Simulation summary

TiSiC2 (space group P63mc) | PBE0 | calculated energy band gap 2.68 eV
TiMo2Si2C5 (space group R3m), +4.5% strain along [1-100], no Poisson relaxation | DFT-PBE | calculated energy band gap 0.00 eV
SnGeSSe3 (space group Pm), (001) biaxial strain, ε∥ = +2.4%, ε⊥ = 0 | PBE+D3(BJ) | calculated energy band gap 0.00 eV
barium lead hafnium oxide (BaPbHf2O6) (space group Pmm2) | PBE0@PBE | calculated energy band gap 5.71 eV
Sr2SnTiO6 (space group P4/mmm), at 3 GPa | DFT-PBEsol | calculated energy band gap 2.99 eV
NaMgF3 (space group Pm-3m) | DFT-r2SCAN | calculated energy band gap 7.06 eV
gold copper bromide (AuCu2Br3) (space group P3m1), using the AuCu2Cl3 cell parameters | DFT-PBEsol (remark: doubtful: the gap is so narrow that the bands may be crossed or inverted) | calculated energy band gap 0.11 eV
TaPbCSn (space group Pmm2), external pressure of 10 GPa | DFT-r2SCAN | calculated energy band gap 0.00 eV
InAlPSb (space group R3m), (0001) biaxial strain, ε∥ = +2%, ε⊥ = 0 | DFT-HSE06 | calculated energy band gap 0.50 eV
gold chloride (AuCl), nanosheet, using the AuBr cell parameters | DFT-HSE06 | calculated energy band gap 3.46 eV
h-BN, uniaxial strain ε = +3.6% along [1-100] | GW (G0W0@PBE) | calculated energy band gap 4.88 eV [experimental value: unstrained BN (hexagonal, P63/mmc): band gap = 6.4 eV (approximate)]
palladium nickel silicide (PdNiSi2) (space group Pmc21) | WC | calculated energy band gap 0.00 eV
SiO2 (space group P6222) | HSE06+D3(BJ) | calculated energy band gap 7.43 eV [experimental value: SiO2 (amorphous, fused silica): band gap = 9.0 eV (298 K)]
GeSiO4 (space group Cmmm) | GW (G0W0@PBE) | calculated energy band gap 5.37 eV
Ti3SiO8 (space group C2/m), (001) in-plane biaxial strain of -1% | DFT-PBEsol | calculated energy band gap 1.46 eV
titanium zirconium niobium nitride (TiZr2NbN4) (space group Cmmm) | DFT-PBEsol | calculated energy band gap 0.00 eV